compound	space group	case	theory	remark	result
boron nitride	#216	O substituting for N at an intrinsic stacking fault (ISF) on (111), charge +1	r2SCAN	-	Q_Bader(O), site nearest the fault plane -1.57 e; shortest interatomic distance from O at the site adjacent to the fault plane (closest site) 1.648 Å; net atomic charge of O from Bader analysis, far from the fault -1.57 e; d_NN(O) far from the fault 1.644 Å
α-cristobalite SiO2(101) surface with 4.9 single silanol groups per nm²	-	surface O atom (bonded to Si, and to Hf of the adsorbate; 0.3 Å below the adsorbate-free surface's top heavy atom) beside the adsorbed product of the step O-Hf(NEtMe)3* + NH3 → O-Hf(NH2)(NEtMe)2* + HNEtMe (earlier: Hf(NEtMe)4 binds at O-H and loses NEtMe as HNEtMe), coverage 0.61 per nm²	r2SCAN on r2SCAN+rVV10 geometries	the product may have lower forms	atoms-in-molecules (AIM) charge on O in the ground state -1.49 e; net Bader charge of the core-ionized oxygen atom, core-hole charge included -0.84 e
Si(100)-(2×1), with one NH2 and one H on each dimer, and every NH2 on the same side of the row	-	O atom (in C5H8O2; bonded to H and C; accepting an H bond from N, donating an H bond to O) of reacted acetylacetone (enol) (inserted into a surface Si-Si bond), coverage 0.85 per nm²	r2SCAN on r2SCAN+rVV10 geometries	other products may be lower	atoms-in-molecules (AIM) charge on O in the ground state -1.23 e; net Bader charge of the core-ionized oxygen atom, core-hole charge included -0.73 e; ΔN_Bader of the adsorbate (core-hole state minus ground state, overestimates charge transfer) 0.19
cassiterite (tin dioxide)	-	interstitial hydrogen (H(i)), charge +1	r2SCAN	-	q_Bader(O) for one atom 1.0 Å from the defect center -1.32 e; q_Bader(O) for one atom 2.1 Å from the defect center -1.29 e; average Bader charge of 2 O atoms 2.3 Å from the defect center -1.29 e; q_Bader(Sn) for one atom 2.4 Å from the defect center 2.56 e; average Bader charge of 2 O atoms 2.5 Å from the defect center -1.28 e; average Bader charge of 2 Sn atoms 2.6 Å from the defect center 2.56 e
monoclinic zirconia	-	silver dopant on a zirconium site (AgZr), charge -1, atom: O with 3 Zr at 2.05 to 2.18 Å, 3.0 Å from the defect	r2SCAN	-	QTAIM atomic charge of O in the ground state -1.31 e; shift in the QTAIM atomic charge of O from its value in the defect-free crystal 0.05 e
bare NiAl(110) surface	-	O atom (bonded to H and C, and to Al of the surface) of intact adsorbed EtOH, coverage 1.08 per nm²	r2SCAN on r2SCAN+rVV10 geometries	-	atoms-in-molecules (AIM) charge on O in the ground state -1.32 e; net Bader charge of the core-ionized oxygen atom, core-hole charge included -0.91 e; ΔN_Bader of the adsorbate (core-hole state minus ground state, overestimates charge transfer) 0.42
(-111)-oriented monoclinic HfO2 after surface hydroxylation (2.3 × 10¹⁴ terminal and 2.3 × 10¹⁴ bridging OH groups/cm²)	-	surface O atom (bonded to Hf, and to Ta of the adsorbate; 0.2 Å above the adsorbate-free surface's top heavy atom) beside the adsorbed product of the step O-H* + TaCl5 → O-TaCl4* + HCl, coverage 0.76 per nm²	r2SCAN on r2SCAN+rVV10 geometries	the product may have lower forms	atoms-in-molecules (AIM) charge on O in the ground state -1.09 e; net Bader charge of the core-ionized oxygen atom, core-hole charge included -0.69 e
beta-gallium oxide	-	complex formed by an aluminum dopant on a gallium site and a silicon dopant on a gallium site (AlGa–SiGa), charge +1, on the Ga site with 6 O at 1.94 to 2.07 Å and the Ga site with 4 O at 1.84 to 1.87 Å	r2SCAN	-	q_Bader(O) for one atom 0.9 Å from the defect center -1.58 e; average Bader charge of 2 O atoms 2.1 Å from the defect center -1.40 e; q_Bader(O) for one atom 2.2 Å from the defect center -1.50 e; q_Bader(O) at 2.8 Å from the defect centre (mean of 2 atoms, lower-valued of 2 distinct sets there) -1.48 e; 2-atom average QTAIM charge for the higher-valued of 2 kinds of O site 2.8 Å from the defect centre -1.38 e; q_Bader(Ga) for one atom 2.9 Å from the defect center 1.99 e
alpha-alumina	#167	complex formed by a magnesium dopant on an aluminum site and a vacant oxygen site (MgAl–VO), charge -1	r2SCAN	the vacancy's electrons may be shared out unevenly	q_Bader(O) for one atom 2.7 Å from the defect center -1.71 e; average Bader charge of 2 O atoms 2.9 Å from the defect center -1.69 e; average Bader charge of 2 O atoms 3.0 Å from the defect center -1.67 e; q_Bader(Al) for one atom 3.1 Å from the defect center 2.51 e; q_Bader(Al) for one atom 3.2 Å from the defect center 2.51 e; q_Bader(O) for one atom 3.3 Å from the defect center -1.70 e
zircon-type hafnium silicate	-	germanium dopant on a hafnium site (GeHf), charge 0	r2SCAN	-	average Bader charge of 2 O atoms 1.9 Å from the defect center -1.45 e; average Bader charge of 4 O atoms 2.0 Å from the defect center -1.46 e; average Bader charge of 2 O atoms 2.7 Å from the defect center -1.48 e; q_Bader(Si) for one atom 2.8 Å from the defect center 3.21 e; q_Bader(Si) for one atom 3.3 Å from the defect center 3.22 e; average Bader charge of 2 Si atoms 3.4 Å from the defect center 3.21 e
Ir(111), with a quarter layer of O in fcc hollows (2×2)	-	surface O atom (bonded to 2 Ir, and to Si of the adsorbate; 0.5 Å above the adsorbate-free surface's top heavy atom) beside reacted SiH4 (split into SiH2 (on Ir and O) and 2 × H (on Ir)), coverage 0.98 per nm²	r2SCAN on r2SCAN+rVV10 geometries	other products may be lower	atoms-in-molecules (AIM) charge on O in the ground state -1.23 e; net Bader charge of the core-ionized oxygen atom, core-hole charge included -0.85 e
IGZO	#10	complex formed by interstitial fluorine and interstitial fluorine (F(i)–F(i)), Ga and Zn ordered in rows, charge 0, on the O site with 2 Ga at 1.89 to 1.90 Å and 2 Zn at 1.99 to 2.34 Å	r2SCAN	-	q_Bader(O) for one atom 3.5 Å from the defect center -1.29 e; q_Bader(O) for one atom 3.9 Å from the defect center -1.30 e; q_Bader(O) for one atom 5.2 Å from the defect center -1.31 e
hexagonal lanthanum oxide	#164	tin dopant on a lanthanum site (SnLa), charge +1, on the O site with 4 La at 2.37 to 2.45 Å, atom: O with 4 La at 2.30 to 2.56 Å and 3 O at 2.84 to 2.87 Å, part of the defect	r2SCAN	-	QTAIM atomic charge of O in the ground state -1.35 e
bare CoSi2(111), ending in a Si-Co-Si trilayer	-	O atom (bonded to C; O-C 1.18 Å) of intact adsorbed CoCp(CO)2, coverage 0.91 per nm²	r2SCAN on r2SCAN+rVV10 geometries	partly dissociated, with a bond stretched by over 18%	atoms-in-molecules (AIM) charge on O in the ground state -1.17 e; net Bader charge of the core-ionized oxygen atom, core-hole charge included -0.76 e; ΔN_Bader of the adsorbate (core-hole state minus ground state, overestimates charge transfer) 0.88
bare InP(110) surface	-	O atom (bonded to H and C) of intact adsorbed acetic acid, coverage 0.68 per nm²	r2SCAN on r2SCAN+rVV10 geometries	-	atoms-in-molecules (AIM) charge on O in the ground state -1.25 e
(2×2)-O/Ru(0001) (0.25 ML, hcp hollow)	-	surface O atom (bonded to 3 Ru, and to Hf of the adsorbate; 0.1 Å above the adsorbate-free surface's top heavy atom) beside intact adsorbed Hf(NMe2)4, coverage 0.99 per nm²	r2SCAN on r2SCAN+rVV10 geometries	-	atoms-in-molecules (AIM) charge on O in the ground state -1.04 e; net Bader charge of the core-ionized oxygen atom, core-hole charge included -0.73 e
bare TiN(100) surface	-	O atom (in OH; bonded to H, and to Ti of the surface; donating an H bond to O; one of 2 alike) of reacted H2O2 (split into 2 × OH (on Ti)), coverage 0.86 per nm²	r2SCAN on r2SCAN+rVV10 geometries	other products may be lower	atoms-in-molecules (AIM) charge on O in the ground state -1.25 e; net Bader charge of the core-ionized oxygen atom, core-hole charge included -0.82 e; ΔN_Bader of the adsorbate (core-hole state minus ground state, overestimates charge transfer) 0.48; full span of initial-state O 1s XPS shifts within the set of like atoms (highest − lowest) 0.27 eV
gaseous nitrosyl fluoride (FNO)	-	O atom (bonded to N), isolated molecule	r2SCAN on r2SCAN+rVV10 geometries	-	atoms-in-molecules (AIM) charge on O in the ground state -0.53 e; net Bader charge of the core-ionized oxygen atom, core-hole charge included -0.31 e
HfZrO4	Pc	interstitial H, polar orthorhombic phase, Hf and Zr in alternate (001) planes, charge -1	r2SCAN	-	q_Bader(O) for one atom 3.8 Å from the defect center -1.34 e; q_Bader(O) for one atom 4.0 Å from the defect center -1.32 e; q_Bader(Zr) for one atom 4.1 Å from the defect center 2.66 e; q_Bader(O) for one atom 4.2 Å from the defect center -1.32 e; q_Bader(O) for one atom 4.8 Å from the defect center -1.32 e
alpha-tin monoxide	#129	vacant tin site (VSn), charge -2	r2SCAN	-	average Bader charge of 4 O atoms 2.5 Å from the defect center -1.29 e; average Bader charge of 4 Sn atoms 3.5 Å from the defect center 1.32 e; average Bader charge of 2 Sn atoms 3.7 Å from the defect center 1.31 e; average Bader charge of 6 Sn atoms 3.8 Å from the defect center 1.31 e
wurtzite (B4) ZnO with a bare (10-10) surface	-	surface O atom (bonded to 2 Zn, and to Hf of the adsorbate; 0.6 Å above the adsorbate-free surface's top heavy atom) beside the adsorbed product of the step Hf(NEtMe)4 → Hf(NEtMe)3* + NEtMe*, coverage 0.75 per nm²	r2SCAN on r2SCAN+rVV10 geometries	the product may have lower forms	atoms-in-molecules (AIM) charge on O in the ground state -1.25 e; net Bader charge of the core-ionized oxygen atom, core-hole charge included -0.78 e
bare Al(111)	-	O atom (bonded to O, and to Al of the surface; one of 2 alike) of intact adsorbed O3, coverage 0.91 per nm²	r2SCAN on r2SCAN+rVV10 geometries	at best metastable, as a reacted form is lower	atoms-in-molecules (AIM) charge on O in the ground state -0.75 e; net Bader charge of the core-ionized oxygen atom, core-hole charge included -0.56 e; ΔN_Bader of the adsorbate (core-hole state minus ground state, overestimates charge transfer) 0.79
dititanium nitride	#136	O(i) diffusion, at the highest saddle for diffusion along [001], O next to 4 Ti	r2SCAN	-	Bader charge on O -1.35 e; V_Bader(O) 10.3 Å³
monoclinic HfO2(010) between TiN(001) electrodes with 3.7 more O per nm²	-	O atom (bonded to 2 Ti at 1.80 to 2.65 Å and 1 Hf at 1.96 Å; bonded to the added Ti; 1.8 Å into the monoclinic HfO2(010) from the electrode's outer plane) at Ti on Hf's site (3.2 Å into the monoclinic HfO2(010) from the electrode's outer plane) in a stack	r2SCAN	one small model of the interface	oxygen net charge from Bader partitioning of the ground-state density -1.21 e; number of screening electrons drawn onto the core-hole atom in states within roughly 1 eV of the Fermi energy 0.00